Computed values

Within B3LYP, Nb₉As₂S₁₀ (P6̄2m) is found to have a cell volume per atom of 18.1 Å^3/atom.

Within a fit to the RPA's screening (on r2SCAN's bands), PbAl₂O₄ (Cm) is found to have an inverse screening length μ of 1.30 Å⁻¹.

Within r2SCANh, Be₁₅In₂Ge₁₅N₃₂ (P1) is found to have a formation enthalpy of -0.69 eV atom⁻¹.

The (101̄0) face of Ba₆Sc₂Al₃IrO₁₅ (P6̄m2) (another cut) was studied in DFT-r2SCAN (remark: may be polar), where its surface energy σ equals 1.67 J/m2.

Within DFT (LDA), LuCu₄Ag (F4̄3m) is found to have a modulus of elasticity in shear of 55 GPa and a tensile modulus of 147 GPa.

Ba₁₂H₅F₁₉ (P4̄2m) was studied in DFT-HSE06, where its cell volume per atom equals 20.1 Å^3/atom.

Mo₃Sb₅Te₂ (I4/mmm) was studied in r2SCAN+rVV10, where its total magnetic moment per atom equals 0.00 Bohr magnetons per atom.

Within DFT-HSE06, Mg3ZnO4 (R-3m) is found to have a total magnetic moment per atom of 0.00 Bohr magnetons per atom.

Within DFT-r2SCAN, Zr3TeO8 (P21/c) is found to have a formation enthalpy of -3.05 eV atom⁻¹.

V5O9 (C2/c) was studied in DFT-r2SCAN, where its mass per unit volume equals 4.51 g cm⁻³, its signed distance to the hull of all other phases (positive above) equals 37 meV per atom, its cohesive energy per atom equals 6.13 eV atom⁻¹ and its electronic DOS g(E_F) equals 0.36 per eV per atom.

Within DFT-r2SCAN, NiPS (P2₁3) (remark: the magnetic order is undecided) is found to have a total magnetic moment per atom of 0.19 Bohr magnetons per atom.

Within DFT-HSE06, Cu₄Si₄As₄SeS₃ (Pm) is found to have a computed band-gap energy of 1.22 eV.